Simulation summary

* low-density amorphous InGaZnO4 (4.75 g/cm³), In atom (bonded to 5 O; 2.83 Å from the defect) at interstitial H (charge +1; as a hydroxyl; nearest metals Ga at 2.5 Å, In at 2.8 Å, In at 2.9 Å, In at 3.0 Å and In at 3.0 Å): r²SCAN (remark: such values missed their lab check, which had only other elements; a learned potential made the glass; includes a lasting rearrangement of the glass) ¹¹⁵In quadrupolar coupling constant C_Q 441 MHz, asymmetry parameter of the nuclear quadrupole interaction 0.71